Experimentally, NbC (Fm-3m) has a formation enthalpy of -138.1 kJ/mol (cubic, 298 K). Calculations on rock-salt NbC (#225) with r²SCANh yield a formation energy of -0.66 eV/atom.